Crystal & Case & Method & Remark & Isotropic Hf-177 hyperfine coupling constant of the atom with the largest spin density, charge state +3 [MHz] \\
\hline
O vacancy with added 2 H near the interface of amorphous HfO$_2$ on amorphous SiO$_2$ (model 2) & z = 0.3 Å into amorphous HfO$_2$, with z = 0 at interface 1 & DFT-HSE06 & one site in one model; the passivant doesn't stay bonded at the defect; this method missed its lab check & 141.9 \\